Computed values

We ran PET-OMat-S+D3(BJ) (machine-learned potential) on Ga2Sb2Te5Se [Cm] and found that its energy of formation is -0.19 eV per atom.
We ran RPA@r2SCAN on CaInSnH [P3m1, trigonal] and found that its energy of formation is -0.28 eV per atom.
When Ba<sub>6</sub>SeTe<sub>3</sub>S<sub>2</sub> [C2, monoclinic] is calculated with DFT-LDA (remark: doubtful: it includes the strain energy of another functional's geometry), the energy of formation is -2.10 eV per atom.
We ran HSE06 hybrid DFT on Cs<sub>2</sub>NbF<sub>4</sub> [I4/mmm, tetragonal] and found that its energy of formation is -2.29 eV per atom.
When In<sub>4</sub>Ni<sub>4</sub>BiSb<sub>3</sub> [P-43m, cubic] is calculated with r2SCAN meta-GGA, the energy of formation is -0.14 eV per atom.
When YCu<sub>4</sub>Al [F-43m, cubic] is calculated with r2SCAN meta-GGA, the energy of formation is -0.30 eV per atom.
When CuNi2Si [P4/mmm] is calculated with DFT (PBEsol), the energy of formation is -0.39 eV per atom.
We ran PET-OMAD-S (machine-learned potential) on Al5P3As2 [I-4m2] and found that its energy of formation is -0.51 eV per atom.
We ran DFT-LDA on CaIn<sub>2</sub>Se<sub>4</sub> [I422, tetragonal] and found that its energy of formation is -0.88 eV per atom.
When B<sub>7</sub>N<sub>4</sub>P<sub>3</sub> [I-4m2, tetragonal] is calculated with PET-OMAD-S (machine-learned potential), the energy of formation is -0.58 eV per atom.
When ZrWS3Se [P3m1] is calculated with rVV10, the energy of formation is -1.01 eV per atom.
When GeSi<sub>4</sub>C [Cm, monoclinic] is calculated with mBEEF, the energy of formation is 0.19 eV per atom.
When InAl<sub>3</sub>N<sub>3</sub>Sb [Pm, monoclinic] is calculated with optB86b-vdW (remark: doubtful: it includes the strain energy of another functional's geometry), the energy of formation is -0.58 eV per atom.
We ran PET-OMat-S (machine-learned potential) on CaYC<sub>4</sub> [Cmmm, orthorhombic] and found that its energy of formation is -0.17 eV per atom.
We ran PET-OMAD-S+D3(BJ) (machine-learned potential) on Al<sub>8</sub>Sb<sub>5</sub>As<sub>3</sub> [R3, rhombohedral] and found that its energy of formation is -0.06 eV per atom.
When Zn<sub>4</sub>S<sub>2</sub>SeTe [I-42m, tetragonal] is calculated with SevenNet-l3i5 (machine-learned potential), the energy of formation is -0.67 eV per atom.
We ran DFT-LDA on Ti7Ge [Pm-3] (remark: doubtful: it includes the strain energy of another functional's geometry) and found that its energy of formation is -0.18 eV per atom.
When PtSeO<sub>4</sub> [I-4, tetragonal] is calculated with MACE-MPA-0 (machine-learned potential), the energy of formation is -0.52 eV per atom.
We ran MACE-MPA-0 (machine-learned potential) on ScNbSn [P4/nmm, tetragonal] and found that its energy of formation is -0.44 eV per atom.
We ran TM on LiZn<sub>2</sub>GaO<sub>4</sub> [I-42m, tetragonal] (remark: doubtful: it includes the strain energy of another functional's geometry) and found that its energy of formation is -1.74 eV per atom.
We ran OFR2 on Rh<sub>2</sub>PdAl [I4/mmm, tetragonal] (remark: doubtful: it includes the strain energy of another functional's geometry) and found that its energy of formation is -0.42 eV per atom.
When ZrTaSi [I4/mmm, tetragonal] is calculated with r2SCAN meta-GGA, the energy of formation is -0.77 eV per atom.
When Ca4B2O6BrCl [P3m1] is calculated with r2SCAN meta-GGA, the energy of formation is -3.00 eV per atom.
We ran HSE06 hybrid DFT on Pb4Se2STe [Cmmm] and found that its energy of formation is -0.55 eV per atom.
When K<sub>4</sub>SiGeAs<sub>4</sub> [I222, orthorhombic] is calculated with SCAN+rVV10, the energy of formation is -0.52 eV per atom.
When CdCN<sub>2</sub> [R-3m, rhombohedral] is calculated with DFT (PBEsol), the energy of formation is 0.06 eV per atom.
When Cu<sub>3</sub>Ge [P6<sub>3</sub>/mmc, hexagonal] is calculated with WC, the energy of formation is -0.02 eV per atom.
We ran PET-OMAD-S (machine-learned potential) on PdCu<sub>4</sub>Sn [F-43m, cubic] and found that its energy of formation is -0.08 eV per atom.
When Hf<sub>3</sub>Al<sub>2</sub>B<sub>4</sub> [R32, rhombohedral] is calculated with PET-OMat-S (machine-learned potential), the energy of formation is -0.51 eV per atom.
We ran HSE06 hybrid DFT on double perovskite MgLa<sub>2</sub>GeO<sub>6</sub> (remark: doubtful: it includes the strain energy of another functional's geometry) and found that its energy of formation is -2.95 eV per atom.
When MgCu<sub>2</sub>SbS<sub>4</sub> [I-42m, tetragonal] is calculated with r2SCAN meta-GGA, the energy of formation is -0.57 eV per atom.
We ran r2SCAN meta-GGA on K<sub>2</sub>Mg<sub>2</sub>PSb [P4mm, tetragonal] and found that its energy of formation is -0.74 eV per atom.